{"formula": "HfCoSi3", "sg": "Cmmm", "xc": "PBEsol+DMFT", "maximum PM-phase persistent d-shell moment [μB]": 0.050, "largest unscreened (instantaneous) d-shell local moment [μB]": 1.280, "ratio of the quasiparticle effective mass to the band mass": 1.087}
{"formula": "CoMnRhSi", "sg": "No. 216", "xc": "PBEsol+DMFT", "maximum PM-phase persistent d-shell moment [μB]": 3.614, "largest unscreened (instantaneous) d-shell local moment [μB]": 3.760}
{"formula": "BaMnP2S8", "sg": "No. 147", "xc": "PBEsol+DMFT", "maximum PM-phase persistent d-shell moment [μB]": 3.286, "largest unscreened (instantaneous) d-shell local moment [μB]": 3.507}
{"formula": "Co3Si", "case": "(100)-oriented slab, ≈8-Å-thick layer", "xc": "PBEsol+DMFT", "maximum PM-phase persistent d-shell moment [μB]": 0.607, "largest unscreened (instantaneous) d-shell local moment [μB]": 1.542, "ratio of the quasiparticle effective mass to the band mass": 1.877}
{"formula": "Al5RhTi", "sg": "No. 123", "case": "iridium substitutional on rhodium, 1 of 4 replaced", "xc": "PBEsol+DMFT", "maximum PM-phase persistent d-shell moment [μB]": 0.171, "largest unscreened (instantaneous) d-shell local moment [μB]": 1.656}
{"formula": "FeLiO3", "sg": "No. 1", "xc": "PBEsol+DMFT", "remark": "not the ground state", "maximum PM-phase persistent d-shell moment [μB]": 2.778, "largest unscreened (instantaneous) d-shell local moment [μB]": 3.053}
{"formula": "O3SrV", "sg": "No. 166", "xc": "PBEsol+DMFT", "maximum PM-phase persistent d-shell moment [μB]": 0.401, "largest unscreened (instantaneous) d-shell local moment [μB]": 1.575, "ratio of the quasiparticle effective mass to the band mass": 1.627}
{"formula": "Mo3S4Te4V", "sg": "No. 44", "xc": "PBEsol+DMFT", "maximum PM-phase persistent d-shell moment [μB]": 0.397, "largest unscreened (instantaneous) d-shell local moment [μB]": 1.890}